Computed values

HSE06 predicts that V_O + 2 F near the a-SiO2/a-InGaZnO4 interface (1.2 Å into the a-InGaZnO4 from interface 2) (remark: one site in one model; shallow levels aren't counted) has a stable charge state across the a-InGaZnO4 band gap of 0.00 e.